{"formula": "tetragonal Cs3RbSr4Sb4", "sg": "No. 107", "xc": "DFT-PBEsol", "direction-averaged optical dielectric constant": 6.339, "n∞ (orientational average)": 2.518}